{"formula": "tetragonal MgRhZr", "sg": "P4/nmm", "case": "substitutional In on the Mg site, 1 of 18 replaced", "xc": "TM", "remark": "doubtful: it includes the strain energy of another functional's geometry", "substitutional energy [eV]": -0.3}
{"formula": "orthorhombic AlInP2", "sg": "Aem2", "case": "substitutional Sn on the In site (site 1 of 2), 1 of 8 replaced", "xc": "optB88-vdW", "remark": "doubtful: it includes the strain energy of another functional's geometry", "substitutional energy [eV]": 1.2}
{"formula": "NiAs-type PtSn", "sg": "P63/mmc", "case": "Lu substituting for Pt, 1 in 16", "xc": "SCAN+rVV10", "remark": "doubtful: it includes the strain energy of another functional's geometry", "substitutional energy [eV]": 1.3}
{"formula": "chalcopyrite magnesium silicon arsenide", "case": "substitutional Au on the Si site, 1 of 8 replaced", "xc": "optB88-vdW", "remark": "doubtful: it includes the strain energy of another functional's geometry", "substitutional energy [eV]": 2.2}
{"formula": "orthorhombic Ba2Cu3PdSb4", "sg": "C222", "case": "substitutional Ge on the Sb site (site 2 of 3), 1 of 12 replaced", "xc": "PET-OMat-S (machine-learned potential)", "substitutional energy [eV]": 0.2}
{"formula": "monoclinic PdPtSi", "sg": "Pm", "case": "substitutional Cu on the Pt site (site 1 of 3), 1 of 12 replaced", "xc": "PET-OMat-S (machine-learned potential)", "substitutional energy [eV]": 0.9}
{"formula": "rhombohedral Ni6V7", "sg": "R-3m", "case": "substitutional Fe on the vanadium site (6-fold site), 1 of 28 replaced", "xc": "MACE-MPA-0 (machine-learned potential)", "substitutional energy [eV]": 0.1}
{"formula": "tetragonal Al5HfNi", "sg": "P4/mmm", "case": "substitutional Sc on the Hf site, 1 of 4 replaced", "xc": "optB88-vdW", "remark": "doubtful: it includes the strain energy of another functional's geometry", "substitutional energy [eV]": -0.6}